crystal	symmetry	method	formation energy [eV per atom]
Tl4RhSbCl12	P4/mmm	r2SCAN+rVV10	-1.13
Nb6NiRh	Pm-3	DFT (r2SCAN)	-0.19
TaCuSi2	P4/nmm	DFT (r2SCAN)	-0.36
TiVO4	C2221	r2SCAN+U	-2.85
MgIrPtAl	F-43m	DFT (r2SCAN)	-0.87
SrSi6N8	Imm2	DFT (r2SCAN)	-1.30
SrTi2F11	P-1	DFT (r2SCAN)	-3.49
BaCu2Si	R3m	DFT (r2SCAN)	-0.26
C4H4ClCuN2S	P-1	r2SCAN+rVV10	-0.14
Fe3AuN	Pm-3m	DFT (r2SCAN)	-0.08
Mo2Rh9Zn	P4/mmm	DFT (r2SCAN)	-0.24
Tl2PbMnO6	R3	DFT (r2SCAN)	-1.16
LaMg4Pt	Pmma	DFT (r2SCAN)	-0.49
Rb3Zn2F8	R-3m	DFT (r2SCAN)	-2.54
TbNi4Cd	F-43m	DFT (r2SCAN)	-0.33
Zr4Ti3	P63/m	DFT (r2SCAN)	0.05
TlBi2O4Cl	P4/mmm	DFT (r2SCAN)	-1.20
Rb2Pa(IO3)6	R-3	DFT (r2SCAN)	-0.95
BiCo(PO4)2	P-3m1	r2SCAN+U	-1.97
RbKV2Br8	R-3	r2SCAN+U+rVV10	-1.30
Na2Cu(NO3)4	P21/c	r2SCAN+U	-0.81
Y3PdSi3	C2/m	DFT (r2SCAN)	-0.96
Ti3Mn5P4	Pm	DFT (r2SCAN)	-0.92
Zn3Al13	Amm2	DFT (r2SCAN)	0.03